First-principles data

formula; case; functional; remark; infrared band strength per cell, summed over the two in-plane axes [km/mol]
clean 2×1-reconstructed Si(001) surface; band of the bend of SiH bonded to three Si (2 modes per cell) at the reacting site after the step H2O(g) → OH* + H* (at the two atoms of one dimer (bare Si and bare Si)), cell area 2.4 nm²; DFT-PBEsol; "not checked against measurements; the product may have lower forms; rough, from few k-points"; 790
α-cristobalite SiO2(101) with 4.9 single silanols per nm²; "band of the bend of OH bonded to Si (mixed with the motion of the slab's own bonds; Si-O stretch of OH bonded to Si; the higher in wavenumber of 2 such; 4 modes per cell) at the reacting site before the step O-H* + Hf(OMe)4 → O-Hf(OMe)3* + MeOH, 1.6 nm² cell"; DFT-PBEsol; "not checked against measurements; rough, from few k-points"; 290